Calculated properties

According to r2SCAN+rVV10 on rev-vdW-DF2 geometries, an ordered monolayer of the thiol C11H22S (R-SH → RS* + ½ H2, R = undec-10-enyl) on bare (0001)-oriented ruthenium surface (remark: not checked against measurements; a small difference, which magnifies errors) has a reaction energy per additional molecule as coverage goes from 3.97 to 4.54 nm⁻² (negative if favourable) of -3.1 eV and a reaction energy per additional molecule as coverage goes from 4.54 to 5.29 nm⁻² (negative if favourable) of -2.4 eV.
At the optB88-vdW//r2SCAN+rVV10 level, an inhibitor layer of butanethiol (bound by BuSH → C4H9S* + H*, opening a bond of the surface) on amorphous Si3N4 with 4.3 F and 4.3 NH per nm² (1.16 nm² cell) (remark: r2SCAN+rVV10 missed its lab check on layers' densities and losses; one patch of a glass that a learned potential made; sensitive to the site; the slab has a lower form; this layer may not form) shows a reaction energy per added molecule from 0 to 0.9 per nm² of -1.62 eV, a reaction energy per added molecule from 0.9 to 1.7 per nm² of -1.18 eV and a reaction energy per added molecule from 1.7 to 2.6 per nm² of -0.42 eV.